Calculated properties

Within rev-vdW-DF2, a 2D slab of In2SbCl (P-6m2) (1 layer) is found to have a formation energy of -0.2 eV per atom. Within RPBE, SnHfSi2O8 (P-1) (remark: doubtful: it includes the strain energy of another functional's geometry) is found to have a formation energy of -2.2 eV per atom. Within DFT-PBEsol, ZnCd3S3Se (Cm) is found to have a formation energy of -0.6 eV per atom. A 2D slab of CdI2-type iron(II) bromide (1 layer) was studied in PET-OMat-S (machine-learned potential) (remark: doubtful: it includes the strain energy of another functional's geometry), where its formation energy equals -0.6 eV per atom. Within LAK, TiV2W3N6 (Imm2) (remark: doubtful: it includes the strain energy of another functional's geometry) is found to have a formation energy of -0.9 eV per atom. MgCdCl4 (C2/m) was studied in optB86b-vdW (remark: doubtful: it includes the strain energy of another functional's geometry), where its formation energy equals -1.7 eV per atom. Mg3ZnSi4O12 (C2) was studied in DFT-PBEsol, where its formation energy equals -2.7 eV per atom. Within DFT (r2SCAN), BVS4 (I-4) (remark: doubtful: it includes the strain energy of another functional's geometry) is found to have a formation energy of -0.5 eV per atom. Within DFT-PBEsol, Au2Ag (Immm) is found to have a formation energy of 0.0 eV per atom. ScInAl2N4 (Pm) was studied in PET-OMAD-S (machine-learned potential), where its formation energy equals -1.1 eV per atom. Within WC, Al3InN4 (Pmmm) is found to have a formation energy of -0.8 eV per atom. BaSrHf2O6 (I-42m) was studied in DFT-PBEsol, where its formation energy equals -3.5 eV per atom. Within DFT-PBE, HfZrS3Te (Cm) (remark: doubtful: it includes the strain energy of another functional's geometry) is found to have a formation energy of -1.4 eV per atom. BiCuSeO (P4/nmm) was studied in DFT (r2SCAN), where its formation energy equals -0.7 eV per atom. Within MACE-MPA-0 (machine-learned potential), Li4SnGe3N4O4 (P1) is found to have a formation energy of -1.2 eV per atom. A 2D slab of InSbSe3 (R3m) (1 layer) was studied in rVV10, where its formation energy equals -0.3 eV per atom. Within DFT (r2SCAN), LaGa6 (P4/nbm) (remark: doubtful: it includes the strain energy of another functional's geometry) is found to have a formation energy of -0.4 eV per atom. Co3Ge2 (P-6m2) was studied in DFT-PBEsol, where its formation energy equals -0.2 eV per atom. ScInN2 (Pmmn) was studied in DFT-PBE (remark: doubtful: it includes the strain energy of another functional's geometry), where its formation energy equals -0.7 eV per atom. Zn5SeTe4 (R3m) was studied in DFT-PBEsol, where its formation energy equals -0.4 eV per atom. BaCd2CTe (P3m1) was studied in DFT (r2SCAN) (remark: doubtful: it includes the strain energy of another functional's geometry), where its formation energy equals -0.1 eV per atom. Within DFT-PBEsol, Ba3Ca3Hg4 (Amm2) is found to have a formation energy of -0.5 eV per atom. Within DFT-PBEsol, PdIn4 (Ccce) (remark: doubtful: it includes the strain energy of another functional's geometry) is found to have a formation energy of -0.2 eV per atom. A 2D slab of SnGeS2Se2 was studied in DFT (r2SCAN) (remark: doubtful: it includes the strain energy of another functional's geometry), where its formation energy equals -0.3 eV per atom. Ni4GeSi3 (R3) was studied in AM05 (remark: doubtful: it includes the strain energy of another functional's geometry), where its formation energy equals -0.4 eV per atom. RuPdNiSi6 (I4mm) was studied in DFT-PBE, where its formation energy equals -0.3 eV per atom. A 2D slab of ZrTiSn2Se8 (P2/m) (1 layer) was studied in SevenNet-l3i5 (machine-learned potential) (remark: doubtful: it includes the strain energy of another functional's geometry), where its formation energy equals -0.8 eV per atom. Within PBE+D3(BJ), a sheet of AlCl3 (C2/m) (1 layer) is found to have a formation energy of -1.6 eV per atom. Within PET-OMat-S (machine-learned potential), Fe2Cu4PtNi (Amm2) is found to have a formation energy of 0.0 eV per atom. Within RPBE, Ba2TiNbO6 (P4/mmm) (remark: doubtful: it includes the strain energy of another functional's geometry) is found to have a formation energy of -2.9 eV per atom. Ta3NbV2N6 (P3) was studied in MACE-MPA-0 (machine-learned potential), where its formation energy equals -1.0 eV per atom. PdPtGe (Pm) was studied in MACE-MPA-0 (machine-learned potential), where its formation energy equals -0.5 eV per atom.